r2SCAN predicts that the wurtzite GaP(11-20) surface [P6_3mc] has a specific surface energy of 0.8 J m-2. Experiment gives GaP (F-43m) a surface energy of 1.5 J/m² (single crystal, (110) face, indentation bend fracture).